An In atom (bonded to 6 O; 3.53 Å from the defect) at interstitial H (charge +1; as a hydroxyl; nearest metals In at 2.5 Å, In at 2.6 Å, Zn at 2.8 Å, In at 3.1 Å and Ga at 3.3 Å) in amorphous In-Ga-Zn oxide (In:Ga:Zn = 10:1:1) was studied in r²SCAN (remark: not checked against measurements; a learned potential made the glass; without the cell's charged background, about 0.2 eV higher per unit of positive charge; with the core hole its sign may differ), where its In 1s BE shift (initial state only) vs. mean In BE of the defect-free film equals -0.03 eV and its initial-state In 1s core-level binding energy shift relative to the same atom in the defect-free structure equals 0.14 eV. Within r²SCAN, an In atom (bonded to 6 O; 3.94 Å from the defect) at an O vacancy (charge +2; the missing O was bonded to 1 In, 1 Ga and 2 Zn; nearest metals In at 2.2 Å, Ga at 2.4 Å, Zn at 2.4 Å, Zn at 2.5 Å and In at 3.6 Å) in a-InGaZnO₄ cooled at a rate of 270 × 10¹² K/s (remark: not checked against measurements; a learned potential made the glass; without the cell's charged background, about 0.2 eV higher per unit of positive charge; with the core hole its sign may differ) is found to have an In 1s BE shift (initial state only) vs. mean In BE of the defect-free film of 0.53 eV and an initial-state In 1s core-level binding energy shift relative to the same atom in the defect-free structure of 0.03 eV. Within r²SCAN, an In atom (bonded to 5 O and 1 H; to 6 O without the defect; 2.04 Å from the defect) at an O vacancy holding two H (charge +2; as one H on metal and a hydroxyl; the missing O was bonded to 2 In, 1 Ga and 1 Zn; nearest metals In at 2.0 Å, In at 2.2 Å, Ga at 2.2 Å, Zn at 2.9 Å and Ga at 3.4 Å) in amorphous In-Ga-Zn oxide (In:Ga:Zn = 3:1:2) (remark: not checked against measurements; a learned potential made the glass; without the cell's charged background, about 0.2 eV higher per unit of positive charge; with the core hole its sign may differ) is found to have an In 1s BE shift (initial state only) vs. mean In BE of the defect-free film of -0.04 eV and an initial-state In 1s core-level binding energy shift relative to the same atom in the defect-free structure of 0.21 eV. Within r²SCAN, an In atom (bonded to 5 O and 1 H; to 6 O without the defect; 2.18 Å from the defect) at an O vacancy holding two H (charge 0; as two H on metals; the missing O was bonded to 4 In; nearest metals In at 2.0 Å, In at 2.2 Å, In at 2.3 Å, In at 2.6 Å and In at 3.7 Å) in amorphous form of In₂O₃ (remark: not checked against measurements; a learned potential made the glass; with the core hole its sign may differ) is found to have an In 1s BE shift (initial state only) vs. mean In BE of the defect-free film of 0.07 eV and an initial-state In 1s core-level binding energy shift relative to the same atom in the defect-free structure of 0.19 eV. Within r²SCAN, an In atom (bonded to 6 O; 2.68 Å from the defect) at interstitial H (charge -1; as a hydroxyl; nearest metals Ga at 2.3 Å, Zn at 2.5 Å, In at 2.7 Å, In at 2.8 Å and Zn at 2.8 Å) in amorphous In-Ga-Zn-O (In:Ga:Zn = 2:1:1) (remark: not checked against measurements; a learned potential made the glass; it may ionize in a larger cell; metals trap two of the electrons, and in HSE06 such forms are almost never as stable as charge +1; includes a lasting rearrangement of the glass; without the cell's charged background, about 0.2 eV higher per unit of positive charge; with the core hole its sign may differ) is found to have an In 1s BE shift (initial state only) vs. mean In BE of the defect-free film of 0.02 eV and an initial-state In 1s core-level binding energy shift relative to the same atom in the defect-free structure of 0.44 eV. An In atom (bonded to 6 O; 2.76 Å from the defect) at interstitial H (charge -1; as a hydroxyl; nearest metals In at 2.6 Å, In at 2.6 Å, In at 2.6 Å, In at 2.8 Å and In at 3.1 Å) in amorphous In-Ga-O with In:Ga = 3:1 was studied in r²SCAN (remark: not checked against measurements; a learned potential made the glass; it may ionize in a larger cell; metals trap two of the electrons, and in HSE06 such forms are almost never as stable as charge +1; includes a lasting rearrangement of the glass; without the cell's charged background, about 0.2 eV higher per unit of positive charge; with the core hole its sign may differ), where its In 1s BE shift (initial state only) vs. mean In BE of the defect-free film equals -0.53 eV and its initial-state In 1s core-level binding energy shift relative to the same atom in the defect-free structure equals 0.00 eV. Within r²SCAN, an In atom (bonded to 6 O; 3.09 Å from the defect) at interstitial H (charge +1; as a hydroxyl; nearest metals Ga at 2.3 Å, Zn at 2.4 Å, Ga at 2.8 Å, In at 3.1 Å and Zn at 3.2 Å) in amorphous In-Ga-Zn oxide (In:Ga:Zn = 4:2:3) (remark: not checked against measurements; a learned potential made the glass; without the cell's charged background, about 0.2 eV higher per unit of positive charge; with the core hole its sign may differ) is found to have an In 1s BE shift (initial state only) vs. mean In BE of the defect-free film of 0.25 eV and an initial-state In 1s core-level binding energy shift relative to the same atom in the defect-free structure of 0.02 eV.